Calculated properties

[binary-encounter-Bethe (BEB) theory on G0W0 levels//ωB97X-D3(BJ)] gaseous Sn(tBu)(NMe2)2, name: (tert-butyl)bis(dimethylamido)tin (remark: not checked against measurements): electron-impact ionisation rate coefficient for Maxwellian electrons at kT = 2 eV = 1.7e-15 m³/s, electron-impact ionisation rate coefficient for Maxwellian electrons at kT = 3 eV = 1e-14 m³/s, electron-impact ionisation rate coefficient for Maxwellian electrons at kT = 5 eV = 5.5e-14 m³/s, electron-impact ionisation rate coefficient for Maxwellian electrons at kT = 10 eV = 2.6e-13 m³/s
[HSE06] polar orthorhombic (Pca21) HfO2 with Ho on 18.8% of the cation sites and compensating vacancies on 4.69% of the O sites, stress-free, one quasi-random Hf26Ho6O61 cell, single domain, axis 1 the long one and 3 along the polarization as counted from fluorite (remark: not checked against measurements; the polar phase is strongly distorted): elastic stiffness coefficient c11 (Voigt notation) = 337 GPa, elastic stiffness coefficient c22 (Voigt notation) = 401 GPa, elastic stiffness coefficient c33 (Voigt notation) = 401 GPa, elastic stiffness coefficient c23 (Voigt notation) = 130 GPa, elastic stiffness coefficient c13 (Voigt notation) = 106 GPa, elastic stiffness coefficient c12 (Voigt notation) = 118 GPa
[HSE06] Si2CN4 [Aea2, no. 41], Cu(Si) (remark: this method missed its lab check): maximum stable charge state = 2 e
[rev-vdW-DF2//r²SCAN+rVV10] hydroxylated m-HfO2(001) with 7.6 bridging OH per nm², reaction O-H* + O-Zr(C5H5)(NMe2)2* → (O)2Zr(C5H5)(NMe2)* + HNMe2 (later ligand exchange; following O-H* + ZrCp(NMe2)3 → O-Zr(C5H5)(NMe2)2* + HNMe2; the grafted Zr is bonded to two O and one OH of the surface), lateral cell size 1.06 nm² (remark: not checked against measurements): reaction energy to the separated products = 0.16 eV, energy of reaction to the separated products at the best site found = 0.06 eV, surface reaction energy before desorption of the gaseous product = -1.11 eV, ΔE_des (gaseous product) = 1.28 eV
[HSE06 on r²SCAN geometries] a-InGaO (In:Ga = 1:5), Ga atom (bonded to 4 O; 3.47 Å from the defect) at interstitial H (charge -1; as a hydroxyl; nearest metals In at 2.5 Å, Ga at 2.6 Å, Ga at 2.6 Å, In at 3.0 Å and Ga at 3.2 Å) (remark: such values missed their lab check; a learned potential made the glass; metals trap two of the electrons, and in HSE06 such forms are almost never as stable as charge +1; the sign means little, as η is near 1): ⁷¹Ga quadrupole coupling C_Q (eQV_zz/h) = -15.1 MHz
[r²SCAN] TaN [P-62m, no. 189], bound Br–vacancy pair, with the vacancy on the Ta site,, most favorable of the nonequivalent Ta sites, Br surrounded by 6 N and 1 Ta, counting the cost of creating the vacancy, chemical potentials of Br from gaseous Br2 and of Ta from its elemental phase (remark: not checked against measurements): energy of solution ΔE_sol (ZPE not included) = 7.30 eV, solution energy E_sol including zero-point energy = 7.32 eV
[LAK on r²SCAN geometries] GaAlAs2 (P-4m2) with Zn on 3.12% of the Ga sites (3.4×10²⁰ cm⁻³), ordered alloy, periodic array of neutral dopants, at the undoped r2SCAN lattice, no spin-orbit coupling (remark: not checked against measurements): ε_v − ε_F = 0.116 eV, energy difference between the conduction band edge and the Fermi level (E_c − E_F) = 1.905 eV
[r²SCAN+rVV10] antipolar Pbca phase of ZrO2 with Lu substituted on 6.25% of the cation sites and 1.56% of the O sites vacant for charge compensation, in-plane lattice fixed to the polar phase's (001) plane at -2% biaxial strain, most stable orientation of this phase, one Zr30Lu2O63 special quasirandom structure: V/N_cation = 33.89 Å3, mean in-plane stress (tensile positive) = -0.1 GPa
[RPBE//rev-vdW-DF2] ALD surface step Ru(CH3C(CH)C(CH2)CH3)* → Ru* + CH3C(CH)C(CH2)CH3* on the Al/Ru-terminated RuAl(110) slab: reaction barrier measured from the adsorbed reactant = 0.85 eV
[r²SCAN+rVV10] antipolar Pbca phase of ZrO2 with Ca substituted on 6.25% of the cation sites and 3.12% of the O sites vacant for charge compensation, in-plane lattice fixed to the polar phase's (001) plane at -2% biaxial strain, most stable orientation of this phase, one Zr30Ca2O62 special quasirandom structure (remark: not checked against measurements): calculated energy band gap (counting any defect levels) = 4.0 eV
[HISS] low quartz (SiO2), nearest-neighbor C(O)–V(O) pair, total magnetic moment 1 μB for q = +1 and 2 μB for q = 0 (remark: the spin is unsure; this method missed its lab check): E(+/0) - E_VBM = 4.45 eV, E_CBM - E(+/0) = 4.53 eV
[r²SCAN molecular dynamics] initially clean Mo(110) with 1.2 S atoms added per nm², recoil ejection of S from the surface, 6.759 eV primary knock-on atom S in the topmost position, 4 S–Mo bonds to the slab, directed along the normal toward vacuum, 0.84 nm² cell, 0 K, one simulation: increase in potential energy at t = 8.59 fs = 1.20 eV, increase in potential energy at t = 18.82 fs = 3.22 eV, increase in potential energy at t = 32.4 fs = 4.84 eV, increase in potential energy at t = 47.91 fs = 5.49 eV, increase in potential energy at t = 72.15 fs = 6.01 eV, increase in potential energy at t = 101.88 fs = 6.32 eV
[r²SCAN] a-GaZnO (Ga:Zn = 1:2), H atom (of a hydroxyl; nearest O at 1.002 and 1.57 Å; its O has Ga at 1.83 Å (which has 4 O), Zn at 1.98 Å (4 O)) at an O vacancy holding two H (charge +2; as one H on metal and a hydroxyl; the missing O was bonded to 2 Ga and 1 Zn; nearest metals Ga at 1.9 Å, Ga at 1.9 Å, Ga at 2.9 Å, Zn at 3.0 Å and Zn at 3.3 Å) (remark: such values missed their lab check, which had only other elements; a learned potential made the glass): quadrupolar coupling C_Q(²H) = 0.186 MHz, asymmetry parameter of the nuclear quadrupole interaction = 0.10
[RPBE on r²SCAN geometries] Ta2C [P-3m1], Pd on C's site (remark: not checked against measurements): solution energy of Pd relative to bulk Pd and diamond = 6.68 eV
[TASK on r²SCAN+rVV10 geometries] 2H-WSe2 (P63/mmc) with Te on 2.08% of the Se sites (6.7×10²⁰ cm⁻³), bulk layered crystal, periodic array of neutral dopants, at the undoped r2SCAN+rVV10 lattice, no spin-orbit coupling (remark: not checked against measurements): conduction electron group velocity as a fraction of the undoped band's at the filling level for one electron per dopant atom, corrected for folding by the dopant superlattice = 1, fraction of spectral weight remaining in the unfolded conduction band at the one-electron-per-dopant filling level = 98 %, contribution of tellurium orbitals to the conduction band at the hypothetical Fermi surface for one electron per dopant = 1.2 %, contribution of the replaced host atom to the conduction band before doping, at the Fermi level for one electron per dopant = 0.5 %
[r²SCAN] rutile GeO2 (P42/mnm) with Mo on 4.17% of the Ge sites (1.5×10²¹ cm⁻³), periodic array of neutral dopants, at the undoped r2SCAN lattice, site symmetry mmm (remark: not checked against measurements): ⟨d_NN⟩ around Mo = 1.983 Å, shortest Mo nearest-neighbor distance = 1.968 Å, largest distance from Mo to a nearest neighbor = 1.991 Å, displacement of the Mo atom from its ideal lattice site = 0.00 Å, total magnetization per dopant atom = 2 Bohr magnetons, mean bond distance between the atom to be replaced and its first neighbours in the perfect host crystal = 1.888 Å